First-principles data

Calculations on an O atom (bonded to 3 In and 1 Ga; 2.55 Å from the defect) at interstitial H (charge -1; as H on metal; nearest metals In at 1.9 Å, Zn at 2.1 Å, Ga at 2.1 Å, Zn at 2.3 Å and In at 3.1 Å) in amorphous InGaZnO<sub>4</sub> with HSE06 on r2SCAN geometries (remark: such values missed their lab check; a learned potential made the glass; usually not the lowest form at this charge) yield a C_Q(¹⁷O) of 1.75 MHz.